Crystal  System  Method  Remark  no. of broken back bonds (whole cell)
rearranged configuration of clean monoclinic HfO2(001) after F-for-O substitution (5.7 O nm⁻², 2 F per O)  1.05 nm² cell  r2SCAN+rVV10  -  0.0
Cl adsorbed on clean Si(100)-p(2×2) with tilted dimers, 10.2 atoms/nm²  1.18 nm² cell  r2SCAN+rVV10  a rebuilt layer, which a real surface needn't reach  5